When TiNbPd<sub>4</sub>Al<sub>2</sub> (P-6m2) (1/1 superlattice) is calculated with r2SCAN, the near-Fermi-level density of states (DOS, window half-width ≈ 0.4 eV) is 0.528 states/eV per atom.